First-principles data

one Ca adatom on free-standing monolayer 1H-MoS₂ with three vacant S columns around one ring
functional: HSE06+rVV10 on r²SCAN+rVV10 geometries
remark: the same calculation in r2SCAN+rVV10 missed its lab check; a lower state that displaces an atom of the sheet isn't counted
adsorption energy at the most stable site, relative to the isolated atom (positive = bound): 4.52 eV
relative energy of the deepest site (zero: adatom on pristine sheet): -2.98 eV

amorphous In-Ga-Zn oxide (In:Ga:Zn = 1:1:2), Zn atom (bonded to 4 O at 1.90 to 2.07 Å), defect-free, quenched sample 7
functional: r2SCAN meta-GGA
remark: such values missed their lab check; a learned potential made the glass
nuclear quadrupole coupling constant C_Q of ⁶⁷Zn: 30.9 MHz
asymmetry parameter of the nuclear quadrupole interaction: 0.30

substrate-free HfO₂ film 6 cation layers thick, cut parallel to the (001) plane of the monoclinic P21/c crystal, 2×1 cell, bare, 1 Ce_Hf per 53 Å² cell, dopants in the outermost cation layer
functional: PBEsol on r²SCAN+rVV10 geometries
remark: the same calculation in r2SCAN+rVV10 missed its lab check
E(Ce at site) − E(Ce at mid-film), negative if favorable: -1.245 eV per Ce

amorphous gallium-zinc oxide (5:1 Ga:Zn), Ga atom (bonded to 4 O; to 5 O without the defect; 3.87 Å from the defect) at an O vacancy (charge +2; the missing O was bonded to 2 Ga and 1 Zn; nearest metals Ga at 1.8 Å, Zn at 2.4 Å, Ga at 2.5 Å, Ga at 3.2 Å and Ga at 3.5 Å)
functional: r2SCAN meta-GGA
remark: not checked against measurements; a learned potential made the glass; without the cell's charged background, about 0.2 eV higher per unit of positive charge; with the core hole its sign may differ
initial-state ΔBE(Ga 1s) vs. the Ga mean in the defect-free film: 0.28 eV
ΔEB(Ga 1s, initial state) with respect to the same site in the defect-free cell: 0.21 eV

free-standing (110)-cut membrane of rutile-structured TiO₂ (P42/mnm) comprising 6 cationic layers, (2×1) slab cell, clean, 1 Ta-for-Ti and 1 N-for-O substitutions per 38 Å² surface unit cell, dopants at the slab centre
functional: r²SCAN+rVV10
remark: not checked against measurements; the k-mesh can miss a band edge
ionization energy (IE) on the side with the higher vacuum energy: 7.46 eV
lower of the two faces' vacuum levels minus the valence band edge energy: 7.34 eV
electron affinity χ on the side with the higher vacuum level: 5.38 eV
electron affinity of the surface with the lower vacuum level: 5.25 eV
computed Eg (counting any surface states): 2.09 eV

periclase (MgO), Ni_Mg, charge -1, spin 1/2, about D2h symmetry, nucleus: O with 5 Mg at 1.98 to 2.08 Å and 1 Ni at 2.26 Å, 2.26 Å from the atom with the most spin, mean of 2 alike
functional: r²SCAN on HSE06 geometries
remark: in a test radical the isotropic part was over 25% off the all-electron value
¹⁷O hyperfine coupling (Axx + Ayy + Azz)/3: -3.75 MHz
¹⁷O dipolar hyperfine coupling T (A∥ = a_iso + 2T): -2.17 MHz

TaN [P6̄m2], freestanding 1.3 nm thick membrane with (0001) surface orientation, made, 9 atomic layers thick, Ta-terminated top and bottom, top side covered with 6.7 ordered Cl adatoms per nm², current in the [11̄00] direction at 300 K
functional: RPBE on rescaled r²SCAN geometries
remark: not checked against measurements; a slightly lower magnetic state may exist; the adsorbed atoms are so close that they probably repel and overlap
G_ball/W (ΔEF = -0.2 eV): 7.03 G₀/nm
G_ball/W (ΔEF = -0.1 eV): 6.08 G₀/nm
G_ball/W (ΔEF = +0.1 eV): 3.76 G₀/nm
G_ball/W (ΔEF = +0.2 eV): 3.24 G₀/nm

clean GaN(0001) with N adatoms, strained by −3.0% in its plane, reaction 2 N (adatoms) → N2(g) (desorption of a group V dimer) at two adatoms in neighbouring hollows (bare N and bare N), not counting the cost of moving one adatom there from the 2×2 pattern, 0.99 nm² cell
functional: transition-state theory on rev-vdW-DF2//r²SCAN+rVV10
remark: not checked against measurements; a spin crossing wasn't calculated; its electronic state is in doubt; the forward barrier counts from a state in which a bond has already changed
log10[k(700 °C)/s⁻¹], starting from an intermediate: -0.7
log10[k(900 °C)/s⁻¹], starting from an intermediate: 1.8
log10[k(1100 °C)/s⁻¹], starting from an intermediate: 3.5

bare β-Si3N4(0001), Cl atom (in Cl2HSi; bonded to Si, and to Si of the surface) of reacted SiHCl3 (split into Cl2HSi (on N and Si) and Cl (on Si)), coverage 0.67 per nm²
functional: PBEsol ΔSCF on r²SCAN+rVV10 geometries
remark: its lab check passed, but had no case like this; the surface is metastable, as it has a lower form; other products may be lower
binding energy Eb of the chlorine 2p3/2 level with respect to the vacuum level of the surface without adsorbates (calibrated to one measured line): 206.42 eV

reaction SiH3CH3* → CH3* + SiH3* on Ni/Si-terminated NiSi(111) precovered with 1.9 (EtCp) per nm², simulation cell of 1.54 nm² in the surface plane
functional: RPBE//rev-vdW-DF2
remark: only an estimate, as no saddle converged
reverse barrier height, Eb,rev, from products at infinite separation on the surface: 2.39 eV
transition-state energy referenced to the vapor-phase reactant: 1.51 eV

beta-Ga2O3 [C2/m], Cd on Ga's site, charge +1, spin 1, on the Ga site with 6 O at a mean 2.00 Å, about Cs symmetry, nucleus: O with 2 Ga at 1.88 to 2.01 Å and 1 Cd at 2.17 Å, with the most spin, mean of 2 alike
functional: r²SCAN on HSE06 geometries
remark: in a test radical the isotropic part was over 25% off the all-electron value
¹⁷O hyperfine coupling (Axx + Ayy + Azz)/3: -24.9 MHz
¹⁷O dipolar hyperfine coupling T (A∥ = a_iso + 2T): -31.4 MHz

polar orthorhombic (Pca21) HfO2 with Si on 3.12% of the cation sites and Sn on 3.12% of the cation sites, stress-free, one quasi-random Hf30SiSnO64 cell, uniform polarization reversal through the tetragonal structure
functional: DFT (PBEsol)
remark: the same calculation in r2SCAN+rVV10 missed its lab check; the tetragonal structure is distorted; real films switch at far lower fields
intrinsic coercive field from max. dE/dP along the path, forward switching: 14.8 MV/cm
intrinsic coercive field from the maximum slope of the switching path, backward: 15.3 MV/cm

transition state of the gas-phase ligand exchange MoCp(CO)2(NO) + Al(CH3)3 → Mo(CH3)(CO)2(NO) + Al(CH3)2Cp, along the singlet reaction coordinate
functional: ωB97X-V
Al-C distance (forming bond): 2.05 angstrom
Al–C Mayer bond order (forming bond): 0.77

rutile SnO2 [P42/mnm], Os on Sn's site, charge +1, spin 3/2, about D2h symmetry, nucleus: O with 3 Sn at 2.05 to 2.07 Å, 4.24 Å from the atom with the most spin, mean of 8 alike
functional: HSE06 hybrid DFT
¹⁷O hyperfine coupling (Axx + Ayy + Azz)/3: -0.55 MHz
¹⁷O dipolar hyperfine coupling T (A∥ = a_iso + 2T): -0.27 MHz
¹⁷O quadrupolar coupling constant CQ: 6.67 MHz
nuclear quadrupole coupling asymmetry η: 0.16
N↑ − N↓ in the atom's Voronoi cell: 0.003 electrons
p-orbital spin population in the atom's PAW sphere: 0.003 electrons

α-cristobalite SiO2(101) with 4.9 single silanols per nm², surface O atom (bonded to Si, and to Al of the adsorbate; 0.4 Å below the adsorbate-free surface's top heavy atom; one of 2 alike) beside the adsorbed product of the step O-H* + O-AlCl2* → (O)2AlCl* + HCl (earlier: AlCl3 monomer binds at O-H and loses Cl as HCl), coverage 0.61 per nm²
functional: r²SCAN ΔSCF on r²SCAN+rVV10 geometries
remark: its lab check passed, but had no case like this; the product may have lower forms
binding energy Eb of the oxygen 1s level with respect to the vacuum level of the surface without adsorbates (calibrated to one measured line): 537.13 eV
EB(O 1s) − EB(substrate O 1s): -0.84 eV
initial-state contribution to the O 1s core-level shift relative to the substrate peak: -0.75 eV
relaxation contribution to the O 1s chemical shift with respect to the substrate peak: -0.09 eV

the gas-phase ligand exchange SiH2I2 + BBr3 → SiHBrI2 + BHBr2
functional: transition-state theory with Eckart tunneling on PW6B95-D3(BJ)//ωB97X-D3(BJ)
remark: not checked against measurements
log10 k at 100 °C (high-pressure limit, k in cm³ molecule⁻¹ s⁻¹): -25.1
log10 k at 200 °C (high-pressure limit, k in cm³ molecule⁻¹ s⁻¹): -23.1
log10 k at 300 °C (high-pressure limit, k in cm³ molecule⁻¹ s⁻¹): -21.8
log10 k at 400 °C (high-pressure limit, k in cm³ molecule⁻¹ s⁻¹): -20.9

4H polytype of SiC (P6₃mc) in which titanium occupies 1.56% of the carbon sites (7.6×10²⁰ dopants per cm³), periodic supercell, dopant charge state q = 0, k site next to 4 Si, undoped r2SCAN cell parameters, site point group Cs, SOC not included
functional: TASK on r²SCAN geometries
remark: not checked against measurements
computed host bandgap before doping: 2.955 eV

Al(N(CH3)2)Br adsorbed on Al-terminated D023-ZrAl3(110)
functional: RPBE//rev-vdW-DF2
remark: the same calculation in rev-vdW-DF2 missed its lab check
ΔE_form, energy zero set by solid Al and HBr, CH₄, NH₃ and H₂ gases: -0.10 eV

monoclinic ZrO₂, Mg_Zr–Ti_Zr, lowest-energy configuration for each charge state
functional: HSE06 hybrid DFT
remark: not checked against measurements
defect level E(0/-2) − Ev, hydrostatic strain with ΔV/V₀ = -1.5%: 1.396 eV
defect level E(0/-2) − Ev, hydrostatic strain with ΔV/V₀ = +1.5%: 1.368 eV
Fermi level above EV at which the stable charge state changes between 0 and -2, with -2% biaxial strain in the (001) plane: 1.495 eV
Fermi level above EV at which the stable charge state changes between 0 and -2, with +2% biaxial strain in the (001) plane: 1.326 eV
thermodynamic transition level ε(0/-2) relative to the valence band maximum, uniaxial stress along [100] giving -1% strain: 1.400 eV
thermodynamic transition level ε(0/-2) relative to the valence band maximum, uniaxial stress along [100] giving +1% strain: 1.358 eV

the aqueous cleavage of the Ge-N bond of GeF3-NH2 (a cluster model of the oxidised surface of a nitride of Ge) by HF2⁻, 3 further explicit waters, etchant at 1 mol/L, associative path
functional: r²SCAN-D4/SMD//B3LYP-D4
remark: this method missed its lab check
Gibbs energy of TS4 with respect to the separated reactants at 25 °C, step with Ge-F bond formation and H transfer: -47.6 kJ/mol
Gibbs free energy change from the separated reactants to the fourth intermediate (an adduct) at 25 °C: -112.3 kJ/mol
free energy of TS5 (Ge-N bond breaking) at 25 °C with respect to the separated reactants: -42.3 kJ/mol
ΔGPC relative to isolated reactants (T = 25 °C): -133.2 kJ/mol

SiHCl3 adsorbed on Si-terminated MnP-type RhSi(011) (axes b < a < c) precovered with 3.8 PF3 per nm², 1.58 nm² cell
functional: rev-vdW-DF2
remark: this method missed its lab check on clean surfaces; it binds differently on the clean surface
adsorption energy difference from the bare surface (positive if weaker): 0.10 eV

shorted capacitor of wurtzite Al0.67Sc0.33N (0001) on Pt(111) and under Zr-ended ZrN(111), 8 cation planes thick, ordered alloy with zigzag chains of the rarer cation, fcc Pt and rock-salt ZrN strained to fit the film, abrupt single-domain model, polarized away from the top interface, planes counted from the interface that the polarization points away from
functional: r²SCAN+rVV10
remark: not checked against measurements
mean cation Bader charge q_Bader in cation plane 7: 2.23 e
mean cation Bader charge q_Bader in cation plane 8: 2.19 e

wurtzite AlN(0001) film sandwiched between two Pt(111) electrodes under short-circuit boundary conditions, 8 cation planes thick, fcc Pt strained to fit the film, abrupt single-domain model, with 1/3 N added for each outermost cation at its top interface, polarized away from the top interface
functional: HSE06 band edges on the r²SCAN+rVV10 line-up
remark: this method missed its lab check; an electrode reconstructed
electron barrier Φe at the interface with negative bound polarization charge: 2.69 eV
n-type Schottky barrier with polarisation pointing towards the interface: 3.62 eV
p-type Schottky barrier with polarisation pointing away from the interface: 3.01 eV
Schottky barrier for holes ΦBp (P toward the contact): 2.08 eV

a single W adatom on Mo(110) with Pt in a quarter of its top layer
functional: RPBE
remark: the same calculation in r2SCAN+rVV10 missed its lab check on metal adatoms; the added element's arrangement is assumed
adsorption energy relative to the free atom (negative = bound): -6.219 eV